Calculations on CsBaAsSe₄ (P2₁/m, No. 11) with r2SCAN+rVV10 yield an energy separation ΔE to the next valence band of 0.12 eV.
With r2SCAN, we obtain for KInS₂ (R3̄m, No. 166) an energy separation ΔE to the next valence band of 0.00 eV.
Calculations on K₂Li₂CdF₆ (C2/m, No. 12) with r2SCAN yield an energy separation ΔE to the next valence band of 0.06 eV.
Calculations on BaSnF₆ (R3̄, No. 148) with r2SCAN yield an energy separation ΔE to the next valence band of 0.00 eV.